{"compound": "Ga7AlAs8", "space_group": "F-43m, No. 216", "system": "interstitial Ti atom (Ti(i)), chemically ordered alloy", "method": "DD-RSH-CAM", "dNN(Ti–Ga) at q = +2 [Å]": 2.68, "dNN(Ti–Ga) at q = +1 [Å]": 2.63}